First-principles data

DFT-PBEsol run on SnGeSi in P-3m1, point defect P_Si, doped with 12.5% phosphorus finished: N(E) within ~0.4 eV of EF = 0.155 states/eV per atom
DFT (LDA) run on ordered Hf0.5Zr0.5Mo2 in F-43m, point defect Cr_Mo, doped with 6.25% chromium finished: N(E) within ~0.4 eV of EF = 0.612 states/eV per atom
DFT-PBE run on Al2Pt in I4/mmm, point defect Pd_Pt, 1-in-8 doping, with +1% equibiaxial strain parallel to (001) finished: N(E) within ~0.4 eV of EF = 0.403 states/eV per atom
DFT-r2SCAN run on Mo3CrC2N2 in P-6m2, point defect V_C⁰, simulation box of 32 atoms finished: N(E) within ~0.4 eV of EF = 0.464 states/eV per atom
DFT-PBE run on Hf5ZrN6 in C2/m finished: N(E) within ~0.4 eV of EF = 0.294 states/eV per atom
DFT-PBEsol run on ScNi6C2TeS in Pm finished: N(E) within ~0.4 eV of EF = 0.538 states/eV per atom
DFT-PBE run on NbS2, point defect V_Nb⁰ in a sheet, simulation box of 36 atoms (remark: doubtful) finished: N(E) within ~0.4 eV of EF = 0.639 states/eV per atom
DFT-PBE run on Ti2GeSi3 in P2 finished: N(E) within ~0.4 eV of EF = 0.348 states/eV per atom
DFT-PBE run on Ge7C in P-43m, N substituting for C, 1 in 4 finished: N(E) within ~0.4 eV of EF = 0.164 states/eV per atom
r2SCAN+rVV10 run on VTiGe4 in F222 finished: N(E) within ~0.4 eV of EF = 0.434 states/eV per atom
RPBE run on FeB-type TiSi in Pnma finished: N(E) within ~0.4 eV of EF = 0.422 states/eV per atom
DFT-PBEsol run on PtCoO2 in R-3m, neutral Pt-on-Co antisite, 28-atom cell (remark: doubtful) finished: N(E) within ~0.4 eV of EF = 0.298 states/eV per atom
r2SCAN+D3(BJ) run on Ta3W4 in R3, neutral W-on-Ta antisite, 35-atom cell finished: N(E) within ~0.4 eV of EF = 0.531 states/eV per atom
DFT-r2SCAN run on Nb3ZrB8 in P6/mmm finished: N(E) within ~0.4 eV of EF = 0.297 states/eV per atom
DFT-PBE run on Hf5Al2C3 in C2/m, Cd substituting for Al, 1 in 6 finished: N(E) within ~0.4 eV of EF = 0.338 states/eV per atom
DFT-PBE run on TaSe2, freestanding sheet (remark: doubtful) finished: N(E) within ~0.4 eV of EF = 0.647 states/eV per atom
DFT-PBEsol run on HfTaSi in Amm2, Y substituting for Hf (next to 6 Si and 4 Ta), 25% Y (remark: doubtful: the average over energy may be far from the value at the Fermi level itself, and can even change the other way) finished: N(E) within ~0.4 eV of EF = 0.681 states/eV per atom
DFT-PBE run on WGeSi in I4mm, point defect In_Ge, 1 of 9 replaced finished: N(E) within ~0.4 eV of EF = 0.215 states/eV per atom
SCAN run on Hf3TiN4 in Pm-3m, V substituting for Ti, 1 in 4 (remark: doubtful: the run may have ended in a false, metastable or unconverged electronic or spin state) finished: N(E) within ~0.4 eV of EF = 0.395 states/eV per atom, total spin magnetic moment of the cell = 0.017 μB, maximum local spin moment = 0.004 μB
DFT-r2SCAN run on hexagonal close-packed Ti, point defect O_i⁰, simulation box of 36 atoms finished: N(E) within ~0.4 eV of EF = 1.010 states/eV per atom
revTPSS run on ordered Zr0.25Ti0.75Si in Pm finished: N(E) within ~0.4 eV of EF = 0.395 states/eV per atom
DFT-r2SCAN run on NbSF2 in P4/mmm finished: N(E) within ~0.4 eV of EF = 0.464 states/eV per atom
DFT-r2SCAN run on rocksalt CdTe (remark: doubtful) finished: N(E) within ~0.4 eV of EF = 0.294 states/eV per atom
DFT-PBEsol run on RuCo3Al4 in P4/mmm finished: N(E) within ~0.4 eV of EF = 0.491 states/eV per atom